Compound & Symmetry & Case & Method & Remark & log₁₀(N$_{vac}$/N$_{host}$) for a trapped O fraction of 0.5 at T = 100 °C & log₁₀(N$_{vac}$/N$_{host}$) for a trapped O fraction of 0.5 at T = 400 °C & log₁₀(N$_{vac}$/N$_{host}$) for a trapped O fraction of 0.5 at T = 800 °C \\
\hline
Ni$_3$Al & Pm$\bar{3}$m, cubic & O bound to the Ni vacancy & r²SCAN & not checked against measurements; run without spin, though r2SCAN would give the crystal moments & -17.5 & -10.0 & -6.5 \\
TiSi & Pnma, orthorhombic & O bound to the Ti vacancy & RPBE on rescaled r2SCAN geometries & not checked against measurements & -13.7 & -7.7 & -5.0 \\